Q: What does r2SCAN give for MgLaScO<sub>4</sub> (I4mm, #107)?
A: The effective mass of electrons is 0.65 m₀.

Task: estimate the LDA result for Cs<sub>4</sub>HfGeCl<sub>12</sub> (R-3m, #166).
Answer: effective mass of electrons 1.01 m₀

Q: What does PBE give for a 2D form of YCl<sub>3</sub>?
A: The effective mass of electrons is 2.77 m₀.

Q: What does WC give for a 2D form of WSeTe (biaxial strain ε<sub>∥</sub> = -2%)?
A: The effective mass of electrons is 0.49 m₀.

Task: estimate the PBEsol+D3 result for Sn<sub>3</sub>GeSi<sub>2</sub>N<sub>8</sub> (Pm, #6).
Answer: effective mass of electrons 0.24 m₀

Q: What does PBEsol give for MgLaYO<sub>4</sub> (I4mm, #107) (pressure: 2 GPa)?
A: The effective mass of electrons is 0.53 m₀.

Task: estimate the PBEsol result for Ga2PAs (P3m1) (on the lattice of Al2PAs).
Answer: effective mass of electrons 0.14 m₀

Q: What does r2SCAN give for MgZnH3F (Amm2)?
A: The effective mass of electrons is 0.42 m₀.

Q: What does SCAN give for YAlN<sub>2</sub> (R-3m, #166)?
A: The effective mass of electrons is 0.33 m₀.

Q: What does PBEsol give for Tl<sub>2</sub>TeCl<sub>6</sub> (Fm-3m, #225) (+2% [001] uniaxial strain, lateral dimensions fixed)?
A: The effective mass of electrons is 0.45 m₀.

Task: estimate the RPBE result for cubic BaZrO3 (Pm-3m) (+1.5% biaxial strain in the (001) plane).
Answer: effective mass of electrons 0.54 m₀

Task: estimate the PBEsol result for CdMg<sub>4</sub>O<sub>5</sub> (I-4m2, #119).
Answer: effective mass of electrons 0.34 m₀

Q: What does PBE give for PbFe<sub>2</sub>TiO<sub>6</sub> (R3, #146) (remark: doubtful)?
A: The effective mass of electrons is 4.36 m₀.

Q: What does PBE+D3(BJ) give for Cd<sub>5</sub>Zn<sub>3</sub>Te<sub>8</sub> (Cm, #8)?
A: The effective mass of electrons is 0.06 m₀.

Q: What does PBEsol give for ScGaAl<sub>2</sub>N<sub>4</sub> (Cm, #8)?
A: The effective mass of electrons is 0.28 m₀.

Q: What does SCAN give for YLuAl2O6 (P-3m1) (under uniaxial strain of +3.6% in the [0001] direction)?
A: The effective mass of electrons is 0.39 m₀.

Q: What does r2SCAN+rVV10 give for MgCo2O4 (Pmmn)?
A: The effective mass of electrons is 1.13 m₀.

Task: estimate the PBE result for a 2D form of GeSe (remark: doubtful).
Answer: effective mass of electrons 0.20 m₀

Q: What does PBE give for NaTaS<sub>3</sub> (R3c, #161) (remark: doubtful)?
A: The effective mass of electrons is 0.87 m₀.

Q: What does LDA give for CsPbClBr<sub>2</sub> (P4/mmm, #123) (uniaxially strained by -4.5% along [100])?
A: The effective mass of electrons is 0.15 m₀.

Task: estimate the PBEsol+D3 result for PbSn<sub>5</sub>C<sub>6</sub> (P3m1, #156).
Answer: effective mass of electrons 0.07 m₀

Q: What does revPBE give for LuAlO<sub>3</sub> (R32, #155)?
A: The effective mass of electrons is 0.43 m₀.

Q: What does AM05 give for Sc<sub>3</sub>Ga<sub>2</sub>AlN<sub>6</sub> (Cm, #8) ((100)-plane biaxial strain: +1.6%)?
A: The effective mass of electrons is 0.31 m₀.

Q: What does rSCAN give for sillimanite (Al<sub>2</sub>SiO<sub>5</sub>) (Pnma, #62)?
A: The effective mass of electrons is 0.42 m₀.

Q: What does LAK give for MgO (P4<sub>2</sub>/mnm, #136)?
A: The effective mass of electrons is 0.38 m₀.

Q: What does LDA give for ScZnInO<sub>4</sub> (R3m, #160)?
A: The effective mass of electrons is 0.26 m₀.

Q: What does PBE+D3 give for SnGe<sub>3</sub>O<sub>8</sub> (Immm, #71) (uniaxially strained by -2.4% along [010])?
A: The effective mass of electrons is 0.20 m₀.

Task: estimate the r2SCAN result for HgZn<sub>5</sub>Te<sub>6</sub> (Cm, #8) ((100)-plane biaxial strain: -3%).
Answer: effective mass of electrons 0.10 m₀

Task: estimate the r2SCAN result for La<sub>2</sub>In<sub>2</sub>N<sub>3</sub>F<sub>3</sub> (Pm, #6).
Answer: effective mass of electrons 0.39 m₀

Task: estimate the PBEsol result for Li<sub>4</sub>GeCO<sub>6</sub> (C2, #5) (pressure: 16 GPa).
Answer: effective mass of electrons 1.49 m₀

Task: estimate the PBE result for MgAgAs-type HfNiSn (uniaxially strained by -1.5% along [111]) (remark: doubtful: the gap is so narrow that the bands may be inverted).
Answer: effective mass of electrons 0.52 m₀

Q: What does PBE+D3(BJ) give for Sn<sub>4</sub>S<sub>3</sub>Se<sub>5</sub> (Cm, #8) ((100)-plane biaxial strain: -1%) (remark: doubtful)?
A: The effective mass of electrons is 0.33 m₀.